According to r2SCAN+rVV10, RaCaMgAs2 (Cmc21, #36) has an energy separation between the two highest valence bands of 0.26 eV.
According to r²SCAN, Na2Si2S5 (Cmcm) has a bulk/shear modulus ratio of 3.36, a longitudinal sound velocity of 3.77 km/s, a transverse sound velocity of 1.74 km/s, an average speed of sound of 1.96 km/s, a Debye temperature θD of 204 K and a lower limit of lattice thermal conductivity of 0.49 W/mK.
At the r²SCAN level, Hf5TaRu6 (Immm, #71) shows an elastic constant C44 of 88.7 GPa, an elastic constant C55 of 132 GPa and an elastic constant C66 of 87.8 GPa.
According to r²SCAN, BaRu2O6 (P-31m, #162) has a dE_g/dP of -11.3 meV/GPa, a calculated volume deformation potential of the band gap aV of 1.02 eV, a calculated slope of the minimum direct gap vs. ln(V/V0) of 0.80 eV, a log-log slope of magnetic moment versus volume of 0.28 and an inverse volume compressibility of 90.5 GPa.
According to r²SCAN, Fe2ZnGa (P4/mmm, #123) has a largest spin magnetic moment in an atom-centered sphere of 2.77 μ_B and an energy of the lowest competing magnetic order relative to the lowest altermagnetic order of -327 meV per magnetic atom.
At the r2SCAN+rVV10 level, Ca2SnP (Cmcm, #63) shows a mean imaginary dielectric constant ε₂ due to interband transitions at wavelengths of 800 to 2500 nm of 10.
According to r2SCAN+rVV10, LiBaSbSe3 (Pbam, #55) has an energy separation between the two highest valence bands of 0.00 eV.
At the r2SCAN+rVV10 level, C20H12N6O2 (P21/c, #14) shows a N 2p PDOS per atom integrated over occupied states of 3.4 and an occupied N 2p band centre relative to the VBM of -3.58 eV.
According to r²SCAN, TaGa2 (Cmcm, #63) has a formation energy from the elements of -0.23 eV/atom.
At the r2SCAN+U+rVV10 level, ZnFe2Cl8 (C2/m, #12) shows a convex hull distance ΔE_hull of 72 meV per atom and a crystallographic density Dx of 2.75 g/cc.
According to r2SCAN+rVV10, ordered BiAs0.5P0.5 (R3m, #160) has an atomic volume of 28.3 Å³ per atom.
According to r²SCAN, BiPd2O4 (I41/a, #88) has an interband part of Im ε(ω) at a photon energy of 0.5 eV of 17, an interband part of Im ε(ω) at a photon energy of 0.75 eV of 4.6, an interband part of Im ε(ω) at a photon energy of 1 eV of 4.5, an interband part of Im ε(ω) at a photon energy of 1.25 eV of 5.7, an interband part of Im ε(ω) at a photon energy of 1.5 eV of 6.1 and an interband part of Im ε(ω) at a photon energy of 2 eV of 5.7.
According to r²SCAN, Hf6FeZn5 (Immm, #71) has a magnetic moment at the Fe site of 1.77 μ_B.
At the r²SCAN level, Y3Au4Si4 (Immm) (remark: metallic, and in good metals electrons carry most of the heat) shows a bulk/shear modulus ratio of 1.95, a longitudinal sound velocity of 4.72 km/s, a transverse sound velocity of 2.61 km/s, an average speed of sound of 2.90 km/s, a Debye temperature θD of 320 K and a lower limit of lattice thermal conductivity of 0.76 W/mK.
At the r2SCAN shifted to the HSE06 gap with spin–orbit coupling level, Ba2SrBi2 (P-3m1) shows a calculated energy difference ΔE (absorption onset minus band gap) of 0.33 eV, a lowest photon energy with direct absorption coefficient α_dir ≥ 10 μm⁻¹ of 1.28 eV, a 589 nm absorption coefficient due to k-conserving transitions of 31 per μm and a theoretical maximum power conversion efficiency of a 0.5 μm thick solar cell from direct absorption of 8.2 %.
At the r2SCAN+rVV10 shifted to the HSE06 gap level, K3Pb2US6 (C2/m, #12) shows a calculated energy difference ΔE (absorption onset minus band gap) of 0.40 eV, a lowest photon energy with direct absorption coefficient α_dir ≥ 10 μm⁻¹ of 3.13 eV, a 589 nm absorption coefficient due to k-conserving transitions of 0.00 per μm and a theoretical maximum power conversion efficiency of a 0.5 μm thick solar cell from direct absorption of 9.0 %.
At the r²SCAN level, Sr3HfGe2O9 (P-3m1) shows a calculated lowest direct bandgap including spin-orbit interaction of 3.40 eV.
According to r²SCAN, In3GeO6 (Cmc21, #36) has an interband part of Im ε(ω) at a photon energy of 0.5 eV of 7.7, an interband part of Im ε(ω) at a photon energy of 0.75 eV of 2.0, an interband part of Im ε(ω) at a photon energy of 1 eV of 1.3, an interband part of Im ε(ω) at a photon energy of 1.25 eV of 1.2, an interband part of Im ε(ω) at a photon energy of 1.5 eV of 0.96 and an interband part of Im ε(ω) at a photon energy of 2 eV of 0.32.
At the r2SCAN+U+rVV10 level, FeHCl4 (P21/m, #11) shows a largest spin magnetic moment in an atom-centered sphere of 3.83 μ_B.
At the r²SCAN level, LaZn2Ga (P63/mmc, #194) shows an interband part of Im ε(ω) at a photon energy of 3 eV of 15 and an interband part of Im ε(ω) at a photon energy of 5 eV of 7.1.
According to r²SCAN, Ba6Rh2Pd (P-31m) has a rigidity modulus of 8.6 GPa, a Young's modulus of 22.8 GPa, a Poisson ratio of 0.32, a crystallographic density Dx of 5.01 g/cc, an inverse volume compressibility of 21.1 GPa and an elastic anisotropy index Aᵁ of 0.06.
According to r²SCAN, Ru5GeSi4 (P4/mmm) has a bulk modulus B0 of 271 GPa.
At the r2SCAN+rVV10 level, La4SnAs2Se (P2/m, #10) shows an atomic volume of 30.6 Å³ per atom.
According to r²SCAN, LaRh3GeB (Cmcm, #63) has a resistivity–mean free path product along the worst axis of 44.7 ×10⁻¹⁶ Ω m².
According to r²SCAN, Sr2Pd4Ga3Ge (P-4m2) has a formation energy from the elements of -0.74 eV/atom.
At the r2SCAN+rVV10 level, C21H28Cl6O3 (P1, #1) shows a shortest H–O bond length of 0.97 Å, a shortest C–H bond length of 1.08 Å, a shortest C–O bond length of 1.35 Å, a dNN(C–C) of 1.38 Å and a shortest C–Cl bond length of 1.77 Å.
According to r2SCAN+rVV10, Rb2SnP2 (Ibam, #72) has an average QTAIM charge of Rb of 0.78 e, an average QTAIM charge of Sn of 0.92 e and an average QTAIM charge of P of -1.24 e.
At the r²SCAN level, CrMn2CuN (P-4m2) shows a N 2p PDOS per atom integrated over occupied states of 4.3 and a band center ε_2p − EF of occupied N states of -6.24 eV.
At the r²SCAN level, Sc4Ni2PtCu (R-3m, #166) shows a Cu 3d PDOS per atom integrated over occupied states of 9.7 and a band center ε_3d − EF of occupied Cu states of -3.49 eV.
According to r²SCAN, Sr3LaZn4 (P4/mmm, #123) has a magnetic moment at the La site of 0.12 μ_B.
According to HSE06, Zn2SnAs3 (Cc) has a calculated Eg of 0.00 eV.
At the r²SCAN level, Y4Rh3Pd (P4/mmm, #123) shows an average atomic basin volume of yttrium from Bader analysis of 14.8 Å³, an average atomic basin volume of rhodium from Bader analysis of 26.0 Å³ and an average atomic basin volume of palladium from Bader analysis of 25.1 Å³.